{"compound": "hexagonal MgB2(10-11) grown on body-centered cubic W(110)", "method": "r²SCAN+rVV10", "interfacial work of separation [J/m^2]": 4.46, "shortest distance across the interface [angstrom]": 2.23, "ΔΦ (film relative to the substrate) [eV]": -1.36}